{"compound": "GaTaZrC", "space_group": "P-6m2", "method": "PET-OMat-S (machine-learned potential)", "polycrystalline transverse sound velocity [km s⁻¹]": 3.151, "θ_D from elastic constants [K]": 415.6}
{"compound": "Pb3Ir4FeLa2", "space_group": "P-4m2", "method": "PBEsol", "polycrystalline transverse sound velocity [km s⁻¹]": 1.281, "θ_D from elastic constants [K]": 155.7}
{"compound": "ZnSc2GdN", "space_group": "P4/mmm", "method": "HSE06", "polycrystalline transverse sound velocity [km s⁻¹]": 3.378, "θ_D from elastic constants [K]": 418.2}
{"compound": "NiVZr2Ge2", "space_group": "P-4m2", "method": "LDA", "polycrystalline transverse sound velocity [km s⁻¹]": 3.149, "θ_D from elastic constants [K]": 418.8}
{"compound": "CsSiH", "space_group": "P21/m", "method": "PBEsol", "polycrystalline transverse sound velocity [km s⁻¹]": 1.410, "θ_D from elastic constants [K]": 159.1}
{"compound": "Rb3K3H4F2", "space_group": "C2", "method": "PBEsol", "polycrystalline transverse sound velocity [km s⁻¹]": 2.135, "θ_D from elastic constants [K]": 249.0}
{"compound": "Be2Ge2PSbAs2", "space_group": "P1", "system": "P1 configuration, 58% heteroatomic pairs", "method": "MACE-MPA-0 (machine-learned potential)", "polycrystalline transverse sound velocity [km s⁻¹]": 2.784, "θ_D from elastic constants [K]": 335.9}
{"compound": "TiFe2NiO6", "space_group": "R3", "method": "PBEsol", "polycrystalline transverse sound velocity [km s⁻¹]": 3.712, "θ_D from elastic constants [K]": 587.7}